According to r2SCAN molecular dynamics, the recoil ejection of HfF4 from the surface of rearranged form of amorphous HfO2 with F, then modified (O replaced by 2 F: 2.5 per nm²) (kick along the outward normal to the group HfF4 as a whole with ligands that it shared with its neighbours, which has 1 Hf-F, 1 Hf-O and 3 F-Hf bonds to the surface and whose Hf lies 1.86 Å below the highest atom, 1.19 nm² cell at 0 K) (remark: not checked against measurements; a learned potential made the glass) has an estimated residual outward kinetic energy of HfF4 after escape, for a recoil energy of 9.912 eV of 1.14 eV and an estimated residual outward kinetic energy of HfF4 after escape, for a recoil energy of 16.52 eV of 7.18 eV. According to r2SCAN+rVV10, a freestanding (110)-oriented rutile TiO2 (P42/mnm) film 6 cation layers thick (2×1 cell, bare, doped with 2 N for O and 1 O vacancy per 38 Å² cell, dopants in the middle layers) (remark: not checked against measurements) has an average change in bond vectors far from the dopants of 0.02 Å. At the r²SCAN level, Cl trapped at a vacancy of Mo in MoP (space group P-6m2) (Cl next to 2 Mo and 6 P) shows a nearest Cl–Mo separation of 2.37 Å, a nearest Cl–P separation of 2.47 Å and an off-center displacement of Cl from the vacancy at the nearest ideal Mo site of 1.18 Å. According to r2SCAN-D4/SMD//B3LYP-D4, the aqueous cleavage of the Si-N bond of Si(OSiH3)2(NH2)-NHSiH3 (a cluster model of silicon oxynitride) by HF2⁻ with NH4⁺ (3 further explicit waters, etchant at 1 mol/L, its parts already together, associative path) (remark: this method missed its lab check) has a Gibbs energy of the third reaction intermediate (adduct) minus the summed Gibbs energies of the individual reactants at 25 °C of -32.2 kJ/mol, a Gibbs free energy of the fourth transition state (Si-N bond cleavage) relative to the separated reactants at 25 °C of -11.9 kJ/mol and a free energy of the product complex with respect to the isolated reactants at 25 °C of -54.6 kJ/mol. According to r2SCAN+rVV10, a surface Si atom (bonded to 3 N, and to O of the adsorbate; 2.1 Å below the adsorbate-free surface's top heavy atom) beside reacted O2 (split into O (on N) and O (on Si)) on amorphous Si3N4 terminated with 4.3 F and 4.3 NH per nm² (θ = 0.86 nm⁻²) (remark: one small patch, and a learned potential made the glass; the surface is metastable, as it has a lower form; other products may be lower) has a shortest Si–N bond length of 1.70 Å, a distance from Si to its farthest bonded N neighbor of 1.73 Å and an interatomic distance of the Si-O bond (substrate to adsorbate) of 1.65 Å. At the r2SCAN+rVV10 level, the etch step CF4(g) → CF3 (on 1 Ni) + F (on 3 Ni) (CF4 breaking its C-F bond) on clean Ni(111) surface (0.83 nm² slab cell) (remark: not checked against measurements) shows a barrier height measured from the adsorbed state of 1.71 eV, a transition state energy with respect to the separated reactants of 1.48 eV, a backward reaction barrier of 2.29 eV and an overall barrier height, max(Ej − Ei) for state j after state i of 1.71 eV. At the RPBE level, an isolated Mo adatom on Ta(110) with 25% Mn in the top layer (remark: the same calculation in r2SCAN+rVV10 missed its lab check on metal adatoms; the clean slab's structure differs between functionals; the added element's arrangement is assumed) shows an energy of adsorption from the free atom (negative for stable adsorption) of -5.070 eV. According to r²SCAN, an O vacancy with added NH near the interface of amorphous ZrO2 on amorphous Al2O3 (0.1 Å into the amorphous Al2O3 from interface 1) (remark: one site in one model; includes a wider rearrangement of the stack; a lower structure may be missing; not checked against measurements) has an EB vs. free NH radical, positive if bound, constant charge +2 of 2.04 eV, an energy gain upon attaching a gas-phase NH radical (EF − E_VBM = 0 in amorphous ZrO2) of 2.04 eV and a binding energy of NH relative to the free radical (Fermi energy at the centre of the band gap of amorphous ZrO2, positive if favourable) of 4.38 eV. At the r2SCAN-D4/SMD//B3LYP-D4 level, the cleavage of the Si–H bond in the Si(OSiH3)(SiH3)2–H cluster model of native silicon oxide by NH2O⁻ in aqueous solution (3 added explicit waters, c(etchant) = 1 mol/L, along the associative path) (remark: this method missed its lab check) shows a relative Gibbs energy of TS1 (Si-O bond forming and H transfer, 25 °C, separated reactants taken as zero) of 12.8 kJ/mol, a G_rel of the intermediate (adduct, 25 °C, separated reactants as reference) of -19.9 kJ/mol, a G(TS2) − G(separated reactants) for the Si–H bond-breaking and H-transfer step at 25 °C of 37.0 kJ/mol and a free energy of the product complex with respect to the isolated reactants at 25 °C of -77.5 kJ/mol. According to binary-encounter-Bethe (BEB) theory on G0W0 levels//ωB97X-D3(BJ), gaseous SeO2Br2 (name: dibromodioxoselenium) (remark: not checked against measurements) has an energy of the electron-impact ionisation cross-section maximum of 76 eV. According to GGA-PBEsol, carbon hopping between interstitial positions in zircon-type ZrSiO4 (path: the lowest for long-range travel along one line, charge -2) (remark: a rival form or path lies close; not checked against measurements) has a lowest principal value of the elastic dipole difference, saddle point minus orientation-averaged ground state (positive = expansive) of -21.9 eV, an intermediate principal value of the saddle-point elastic dipole tensor relative to the orientation-averaged ground state (positive = expansive) of -8.2 eV and a maximum eigenvalue of the elastic dipole difference P_saddle − ⟨Pgs⟩, with ⟨ ⟩ the average over orientations (positive = expansive) of -1.4 eV. At the r²SCAN level, a sodium dopant on an aluminum site (Na(Al)) in ScAl (space group Pm-3m, cubic) (remark: not checked against measurements) shows a solution energy of Na relative to bulk Na and bulk Al of 1.82 eV.